{"compound": "CaNi4S2O6", "space_group": "P-3m1", "method": "DFT (PBEsol)", "transverse sound velocity vt of the polycrystalline aggregate [km s⁻¹]": 2.655, "Debye temperature ΘD from the average sound velocity [K]": 384.1}
{"compound": "CsLiAgCl2I", "space_group": "P2_1, No. 4", "method": "DFT (PBEsol)", "transverse sound velocity vt of the polycrystalline aggregate [km s⁻¹]": 0.922, "Debye temperature ΘD from the average sound velocity [K]": 97.66}
{"compound": "Cs2Rb2KNa3S4", "space_group": "Fmm2", "method": "MACE-MPA-0+D3(BJ) (machine-learned potential)", "transverse sound velocity vt of the polycrystalline aggregate [km s⁻¹]": 1.281, "Debye temperature ΘD from the average sound velocity [K]": 139.1}
{"compound": "Sc6Cu4AlIn", "space_group": "I4/mmm", "method": "DFT (PBEsol)", "transverse sound velocity vt of the polycrystalline aggregate [km s⁻¹]": 2.906, "Debye temperature ΘD from the average sound velocity [K]": 369.7}
{"compound": "Pt4Pd6LiCu", "space_group": "I4/mmm, No. 139", "method": "SevenNet-0 (machine-learned potential)", "transverse sound velocity vt of the polycrystalline aggregate [km s⁻¹]": 1.962, "Debye temperature ΘD from the average sound velocity [K]": 268.1}
{"compound": "Li2PtS2", "space_group": "Cmc2_1, No. 36", "method": "DFT (PBEsol)", "transverse sound velocity vt of the polycrystalline aggregate [km s⁻¹]": 1.560, "Debye temperature ΘD from the average sound velocity [K]": 207.9}
{"compound": "MgIn4GaO8", "space_group": "R3m, No. 160", "method": "MACE-MPA-0 (machine-learned potential)", "transverse sound velocity vt of the polycrystalline aggregate [km s⁻¹]": 2.948, "Debye temperature ΘD from the average sound velocity [K]": 415.1}
{"compound": "PbSi4C5", "space_group": "Imm2, No. 44", "method": "DFT (PBEsol)", "transverse sound velocity vt of the polycrystalline aggregate [km s⁻¹]": 5.235, "Debye temperature ΘD from the average sound velocity [K]": 760.3}
{"compound": "Ba2Al3GaTe8", "space_group": "P-42m", "method": "HISS", "transverse sound velocity vt of the polycrystalline aggregate [km s⁻¹]": 1.733, "Debye temperature ΘD from the average sound velocity [K]": 174.4}
{"compound": "CdZn3SeTeS2", "space_group": "Amm2, No. 38", "method": "PET-MAD-S 1.6 (machine-learned potential)", "transverse sound velocity vt of the polycrystalline aggregate [km s⁻¹]": 2.241, "Debye temperature ΘD from the average sound velocity [K]": 259.1}
{"compound": "Sc2MnAuC", "space_group": "P4/mmm, No. 123", "method": "hybrid DFT (HSE06)", "remark": "not the ground state", "transverse sound velocity vt of the polycrystalline aggregate [km s⁻¹]": 3.270, "Debye temperature ΘD from the average sound velocity [K]": 423.8}
{"compound": "NbMo3V8", "space_group": "P-4m2", "method": "PET-OMat-S (machine-learned potential)", "transverse sound velocity vt of the polycrystalline aggregate [km s⁻¹]": 3.061, "Debye temperature ΘD from the average sound velocity [K]": 418.9}
{"compound": "MgAg2SiS4", "space_group": "Pmn2_1, No. 31", "method": "DFT (r2SCAN)", "transverse sound velocity vt of the polycrystalline aggregate [km s⁻¹]": 2.118, "Debye temperature ΘD from the average sound velocity [K]": 255.1}
{"compound": "Cs2Li2MgZnS4", "space_group": "C222, No. 21", "method": "DFT (PBEsol)", "transverse sound velocity vt of the polycrystalline aggregate [km s⁻¹]": 2.371, "Debye temperature ΘD from the average sound velocity [K]": 274.4}
{"compound": "In4N2PSb", "space_group": "Cm, No. 8", "method": "DFT (PBEsol)", "transverse sound velocity vt of the polycrystalline aggregate [km s⁻¹]": 1.992, "Debye temperature ΘD from the average sound velocity [K]": 238.4}
{"compound": "Lu2Sc4TaO12", "space_group": "P1, No. 1", "method": "DFT (PBEsol)", "transverse sound velocity vt of the polycrystalline aggregate [km s⁻¹]": 3.230, "Debye temperature ΘD from the average sound velocity [K]": 474.3}